Calculated properties

Crystal	Symmetry	Case	Method	Remark	Electron affinity [eV]	observed
Sn3S2Se4	Cm, No. 8	2D sheet, 2-layer	HSE06@PBE	doubtful	4.97	-
MgLiP	P-62m	(10-10) surface, 5.7 Å film	HSE06@PBE	-	3.33	-
boron nitride	-	2D sheet	HSE06@PBE	-	0.99	-
Cu2InAlO4(11-20)	P-3m1, No. 164	4.6 Å thick layer	PBE+D3	-	4.15	-
ordered Sn0.5Si0.5C(11-20)	R3m, No. 160	5.0 Å thick layer	LDA	-	4.90	-
MgZn4SSe4	R3m	(11-20) surface, 6.0 Å film	PBEsol	-	3.61	-
rock-salt caesium bromide(001)	-	14.4 Å thick layer	PBEsol	-	1.40	-
rhombohedral chromium trichloride	-	2D sheet, number of layers: 1	vdW-DF-cx	-	4.71	-
magnesium metatitanate	-	neutral Mg-on-Ti antisite defect (Mg_{Ti}) in a sheet, cell size N_atoms = 30	r2SCAN+D3(BJ)-ATM	doubtful	4.79	-
cadmium tin diphosphide(11-20)	P3m1, No. 156	6.2 Å thick layer	WC	-	5.10	CdSnP2 (chalcopyrite, I-42d): electron affinity 4.41 eV
zirconium oxide	-	(100) slab, with a thickness of about 7 Å	rev-vdW-DF2	-	2.68	-
In3AlGa2N6(10-10)	P31m, No. 157	10.1 Å thick layer	r2SCAN	-	4.45	-